Computed values

At the DFT (r2SCAN) level, NbInBiO6 in P42nm, #102 (remark: has imaginary modes; without LO-TO splitting) shows a highest-frequency Γ mode without LO–TO splitting of 767 cm-1.
According to r2SCAN+rVV10, Zn2GeTe4 in I-42m, #121 (remark: without LO-TO splitting) has a highest-frequency Γ mode without LO–TO splitting of 226 cm-1.
At the DFT (r2SCAN) level, Sn2Sc6O in P-3m1, #164 (remark: without LO-TO splitting) shows a highest-frequency Γ mode without LO–TO splitting of 369 cm-1.
According to r2SCAN+rVV10, Pt2NiSe6 in C2/m, #12 (remark: without LO-TO splitting) has a highest-frequency Γ mode without LO–TO splitting of 286 cm-1.
According to r2SCAN+U, MnLi2SiO4 in Pc, #7 (remark: without LO-TO splitting) has a highest-frequency Γ mode without LO–TO splitting of 922 cm-1.
According to r2SCAN+rVV10, cubic Rb2Te (remark: without LO-TO splitting) has a highest-frequency Γ mode without LO–TO splitting of 88 cm-1.
At the DFT (r2SCAN) level, CaSrGeS4 in P21/m, #11 (remark: has imaginary modes; without LO-TO splitting) shows a highest-frequency Γ mode without LO–TO splitting of 428 cm-1.
At the DFT (r2SCAN) level, Nb5Ba2O9 in P4/mmm, #123 (remark: without LO-TO splitting) shows a highest-frequency Γ mode without LO–TO splitting of 623 cm-1.
According to DFT (r2SCAN), Rb2NaCoC6N6 in P21/c, #14 (remark: without LO-TO splitting) has a highest-frequency Γ mode without LO–TO splitting of 2214 cm-1.
According to r2SCAN+rVV10, anti-Ruddlesden-Popper Ba4Sb2O in I4/mmm, #139 (remark: has imaginary modes; without LO-TO splitting) has a highest-frequency Γ mode without LO–TO splitting of 215 cm-1.
At the DFT (r2SCAN) level, Ga-jadeite (GaNaSi2O6) (remark: without LO-TO splitting) shows a highest-frequency Γ mode without LO–TO splitting of 1061 cm-1.
At the DFT (r2SCAN) level, Sc5Hf3N8 in R-3m (remark: without LO-TO splitting) shows a highest-frequency Γ mode without LO–TO splitting of 618 cm-1.
According to r2SCAN+rVV10, CsH in Cmcm, #63 (remark: without LO-TO splitting) has a highest-frequency Γ mode without LO–TO splitting of 535 cm-1.
At the DFT (r2SCAN) level, Ag7SiF12 in R-3, #148 (remark: has imaginary modes; without LO-TO splitting) shows a highest-frequency Γ mode without LO–TO splitting of 708 cm-1.
At the DFT (r2SCAN) level, LaCu7O12 in Im-3 (remark: without LO-TO splitting) shows a highest-frequency Γ mode without LO–TO splitting of 609 cm-1.
According to DFT (r2SCAN), Ag2LaF8 in I422, #97 (remark: has imaginary modes; without LO-TO splitting) has a highest-frequency Γ mode without LO–TO splitting of 499 cm-1.